First-principles data

Crystal	Symmetry	System	Theory	Remark	Result	measured
wurtzite HgS	P63mc	(11-20) surface, 4.2 Å film	HSE06 hybrid DFT	-	theoretical band gap 2.40 eV	bulk HgS (α (trigonal)): band gap = 2.0 eV
In2Ga2STe3	P3m1	Pb substituting for In (next to 1 In and 3 Te), 1 in 8	DFT-LDA	doubtful: the moment doesn't fit the electron count, so bands are partly filled on this k-mesh	total spin moment per cell 0.525 Bohr magnetons; highest spin moment of any atom 0.065 Bohr magnetons	-
beta-gallium(II) selenide	-	V_Ga[0], cell size N_atoms = 32	PBE+D3(BJ)	-	mean outward relaxation of the nearest neighbours around the defect -0.635 angstrom; displacement d_max of the most displaced host atom 1.673 angstrom	-
ZrNiGe2	Pmn21	-	RPBE	-	formation energy -0.38 eV atom⁻¹	-